compound, symmetry, method, result
orthorhombic Sc4BCl6, No. 55, r2SCAN, nearest neighbours (Sc–B) 2.33 Å; nearest neighbours (Sc–Cl) 2.57 Å
LaAu4In, F-43m, r2SCAN, nearest neighbours (Au–Au) 2.81 Å; nearest neighbours (Au–In) 3.31 Å; nearest neighbours (La–Au) 3.31 Å